triclinic Cu<sub>2</sub>CdSiSeSTe<sub>2</sub> (space group P1, #1) by MACE-MPA-0 (machine-learned potential) -> shear modulus (Hill average) 19.50 GPa, Young's modulus (Hill average) 51.82 GPa, highest zone-centre vibration of the computed cell 392.4 cm⁻¹, energy of mixing from Cu2CdSiS2Te2 and Cu2CdSiSe2Te2 in the C2 structure -1.571 meV/atom, Poisson's ratio (Hill average) 0.329, longitudinal speed of sound in a polycrystal 3.816 km/s
trigonal Sn<sub>2</sub>TiO<sub>4</sub> (space group P-3m1, #164) by MACE-MPA-0 (machine-learned potential) -> shear modulus (Hill average) 19.90 GPa, Young's modulus (Hill average) 54.19 GPa, elastic constant C11 68.40 GPa, elastic constant C12 42.17 GPa, elastic constant C13 67.91 GPa, elastic constant C33 195.4 GPa
ZrPd2Au (space group I4/mmm) by EAM (force field) -> shear modulus (Hill average) 24.47 GPa, Young's modulus (Hill average) 69.74 GPa, elastic constant C11 165.4 GPa, elastic constant C12 149.6 GPa, elastic constant C13 149.6 GPa, elastic constant C33 171.2 GPa
monoclinic calcium tellurate (CaTeO<sub>4</sub>) (space group P2/c, #13) by PET-OMat-S (machine-learned potential) -> shear modulus (Hill average) 45.67 GPa, Young's modulus (Hill average) 118.3 GPa, Poisson's ratio (Hill average) 0.295, longitudinal speed of sound in a polycrystal 5.790 km/s, transverse speed of sound in a polycrystal 3.120 km/s, elastic Debye temperature 433.7 K
ordered Rb0.5Li2.5Bi (space group P3m1) by optB88-vdW -> shear modulus (Hill average) 9.13 GPa, Young's modulus (Hill average) 23.35 GPa, elastic constant C11 45.89 GPa, elastic constant C12 12.22 GPa, elastic constant C13 3.83 GPa, elastic constant C33 31.30 GPa
triclinic Na<sub>3</sub>LuBrCl<sub>5</sub> (space group P1, #1) by PET-MAD-S 1.6 (machine-learned potential) -> shear modulus (Hill average) 8.99 GPa, Young's modulus (Hill average) 23.66 GPa, Poisson's ratio (Hill average) 0.315, longitudinal speed of sound in a polycrystal 3.265 km/s, transverse speed of sound in a polycrystal 1.696 km/s, elastic Debye temperature 189.3 K
Sb6WO12 (space group R-3) by MACE-MPA-0 (machine-learned potential) -> shear modulus (Hill average) 12.13 GPa, Young's modulus (Hill average) 29.91 GPa, elastic constant C11 23.04 GPa, elastic constant C12 7.76 GPa, elastic constant C13 10.34 GPa, elastic constant C33 97.05 GPa
monoclinic Li<sub>3</sub>Au<sub>3</sub>H<sub>4</sub>F<sub>2</sub> (space group Cm, #8) by SevenNet-l3i5+D3(BJ) (machine-learned potential) -> shear modulus (Hill average) 8.96 GPa, Young's modulus (Hill average) 24.93 GPa, highest zone-centre vibration of the computed cell 1956 cm⁻¹, Poisson's ratio (Hill average) 0.391, longitudinal speed of sound in a polycrystal 2.517 km/s, transverse speed of sound in a polycrystal 1.064 km/s